Calculated properties

crystal, space group, method, result, experimental value
aluminium arsenate, "C2221, No. 20", r2SCAN meta-GGA, energy of formation -2.16 eV per atom, AlAsO4 (P3121): formation enthalpy -1431.1 kJ/mol (298.15 K)
Mg2C3, Pnnm, AFQMC on cohesion (with the RPA's size correction), cohesive energy by AFQMC 5.06 eV per atom; share of the cohesive energy that comes from correlation 32 %, -
Cs3P7, "P41, No. 76", HSE06 hybrid DFT, calculated band gap 3.12 eV, -
RbCdZrF7, "Cmcm, No. 63", PBE0, calculated band gap 8.23 eV, -
BaCrReO6, "P312, No. 149", r²SCAN+U, net moment 0.00 μB per atom, -
CaLaMnH6, "F-43m, No. 216", DFT (PBE), net moment 0.00 μB per atom, -
Sr2Fe3As4, "Ccce, No. 68", r2SCAN meta-GGA, volume 21.3 Å³ per atom, -
K4SmZn3, "P-3m1, No. 164", r2SCAN meta-GGA, density 2.35 g/cm³; energy above competing phases 46 meV/atom; states at Fermi level 0.64 per eV per atom, -